With r2SCAN, we obtain for AgCaScSe3 in Cmcm an E(VB) − E(VB−1) of 0.00 eV.